First-principles data

PBE+U predicts that NaSrV2F11 (space group I4/m) has a largest atomic spin magnetic moment of 1.040 μ_B.
GGA-PBE predicts that Ga4AlSb5 (space group R3m) has an E_f of -0.16 eV/atom.